Computed values

bare Mo(110) versus amorphous Si$_{3}$N$_{4}$ with 4.3 NH$_{2}$ and 4.3 NH per nm², initial uptake of MoCl5 after the inhibitor 1,2,4-triazole (100 Pa; a full layer wherever it stays), precursor gas at 10 Pa by transition-state theory on rev-vdW-DF2//r²SCAN+rVV10 (no better than guessing on published processes) (remark: this method missed its lab check on sticking probabilities; first steps on ideal surfaces, not a film's selectivity; one patch of a glass that a learned potential made; the slab has a lower form; this approach missed its lab check on selectivity; uptake on Mo(110) may be too high; uptake on Si3N4 may be too high) → log10 of the uptake rate on Mo(110) over that on Si3N4 (250 °C) 0.0, log10 of the uptake rate on Mo(110) over that on Si3N4 (400 °C) 0.5